Calculated properties

single Ru adatom at a close-packed step of fcc Co(100) by RPBE (remark: the adatom is metastable, as it's lower once it enters or rearranges the surface) => energy change for attachment to the step from the lower terrace, relative to the terrace site -0.317 eV
gas-phase dissociative electron attachment e⁻ + ZnH(NHtBu) → Zn(NHtBu) + H⁻ by PBE0-D3(BJ)//ωB97X-D3(BJ) (remark: not checked against measurements) => thermochemical threshold at 0 K 2.76 eV
insertion channel of the gas-phase SiF2 + SiH3N(CH3)2 reaction leading to CH3N(CH3)SiH2SiHF2 by PW6B95-D3(BJ)//ωB97X-D3(BJ) => heat of reaction ΔH at 298 K -118.1 kJ/mol
aqueous Si(OH)3-OSi(OH)3 + H2SO4 reaction (Si–O cleavage, SiO2 cluster model), 3 further explicit waters, etchant at 1 mol/L, its parts already together, associative path by ωB97M-V/C-PCM//B3LYP-D4 (remark: this method missed its lab check) => G(reactant complex) − G(separated reactants) at 25 °C 4.1 kJ/mol, first transition-state free energy with respect to infinitely separated reactants (silicon–oxygen bond formation and hydrogen transfer, 25 °C) 60.5 kJ/mol, G(first intermediate, adduct) − G(separated reactants) at 25 °C 55.0 kJ/mol, TS2 free energy referenced to the free reactants (H-transfer step, T = 25 °C) 66.1 kJ/mol, ΔG(separated reactants → adduct Int2) at 25 °C 51.8 kJ/mol, G(product complex) − G(separated reactants) at 25 °C 22.8 kJ/mol
amorphous 1:1:4 indium-gallium-zinc oxide, Zn atom (bonded to 4 O; 3.85 Å from the defect) at an O vacancy holding one H (charge +1; as H on metal; the missing O was bonded to 2 Ga and 1 Zn; nearest metals Zn at 1.9 Å, Ga at 1.9 Å, Ga at 1.9 Å, Ga at 3.2 Å and Ga at 3.4 Å) by LAK on r2SCAN geometries (remark: such values missed their lab check; a learned potential made the glass) => electric quadrupole interaction constant C_Q(⁶⁷Zn) 18.0 MHz
AlN, carbon interstitial defect, net spin 1 μB at charge -1 and 0 μB at charge -2, in a metastable form at charge -1 by r2SCAN (remark: such energies were too low in their lab check) => vertical PL energy, conduction band electron captured by the defect at q = -1 0.22 eV, E_opt (vertical), electron photoionization to the conduction band from charge -2 2.06 eV, vertical emission energy for radiative hole capture at charge state -2 2.85 eV, vertical excitation energy from the VBM to the defect level, initial charge state -1 4.69 eV
MeCHO adsorbed on Si(100)-(2×1), with one OH and one H on each dimer, and every OH on the same side of the row, coverage 0.85 per nm², intact by RPBE-D3//r2SCAN+rVV10 (remark: not checked against measurements; at best metastable, as a reacted form is lower in r2SCAN+rVV10) => E_ads (negative for stable adsorption) -0.51 eV
bare Cu(100), reaction HfCl4 → HfCl3* + Cl* at a full inhibitor layer of (dimethylamino)trimethylsilane (bound by SiMe3(NMe2) → SiC5H14N* + ½ H2; 2.0 per nm²), less one molecule per cell,, 1.01 nm² cell by r2SCAN+rVV10 => q_Bader of the reacting Cu atom at the transition state 0.10 e, q_Bader of the reacting Hf atom at the transition state 2.16 e, q_Bader of the reacting Cl atom at the transition state -0.63 e